Computed values

[HSE06] Bi2O2Se in I4/mmm, on the r2SCAN structure (remark: on the structure from r²SCAN, of the electrons alone, at long wavelengths): optical index n = 3.23, birefringence Δn = 0.388